DFT results

* Cl/Si0.5Ge0.5(100)-(2×1) with two Cl per dimer, one on each atom, surface Si atom (bonded to Cl and Ge, and to 2 O of the adsorbate; 1.2 Å below the adsorbate-free surface's top heavy atom) beside reacted O3 (split into 2 × O (on Si) and O (on Ge and Si)), areal coverage of 0.82 per square nanometer: r2SCAN+rVV10 (remark: one random arrangement of the alloy; other products may be lower) Si-Cl bond distance 2.02 Å, Si-Ge bond distance 2.41 Å, shortest Si–O_ads bond distance 1.61 Å, d_max(Si–O) to the adsorbate 1.62 Å